First-principles data

compound & space group & method & remark & highest Γ-point phonon frequency [1/cm] \\
\hline
Sn6GeSi9 & R3m & GFN1-xTB (tight binding) & without LO-TO splitting & 454 \\